{"compound": "α-cristobalite SiO2(101) with a single-silanol density of 4.9 nm⁻²", "system": "reaction O-BBr2* + H2O → O-BBr(OH)* + HBr (co-reactant's ligand exchange; following O-H* + BBr3 → O-BBr2* + HBr; the grafted B is bonded to one O of the surface), slab area 1.63 nm² per cell", "method": "RPBE//r2SCAN+rVV10", "remark": "r2SCAN+rVV10 missed its lab check on barriers", "activation energy from the adsorbed state [eV]": 0.35, "ETS relative to the separated reactants [eV]": -0.14, "E(TS) − E(adsorbed products) [eV]": 0.59, "overall barrier height including desorption, max(Ej − Ei) over all states i and later states j [eV]": 0.35}
{"compound": "otherwise H-covered Ge(001)-2×1", "system": "reaction Ga(C2H5)3(g) → Ga(C2H5)2* + C2H5* (dissociative adsorption) at the two atoms of one dimer (bare Ge and bare Ge), 2.56 nm² cell", "method": "r2SCAN+rVV10", "remark": "this method missed its lab check on barriers", "activation energy from the adsorbed state [eV]": 0.46, "transition state energy with respect to the isolated reactants [eV]": -0.56, "activation energy of the reverse reaction [eV]": 1.94, "energetic span δE, max(Ej − Ei) with state j after state i [eV]": 0.46}
{"compound": "silicon (111) with a full monolayer of OH, one on each top-layer atom", "system": "etch step (*Si)3Si(OH) + HF(g) + H2O(g) → (*Si)2SiF(OH) + *SiH + H2O(g) (HF breaking the Si-Si back bond, with H2O as the proton's relay), supercell cross-section 1.15 nm²", "method": "r2SCAN+rVV10", "remark": "this method missed its lab check on barriers; a higher saddle may lie on the way", "activation energy from the adsorbed state [eV]": 1.92, "barrier height relative to the separated reactants [eV]": 0.13, "E(TS) − E(adsorbed products) [eV]": 1.56}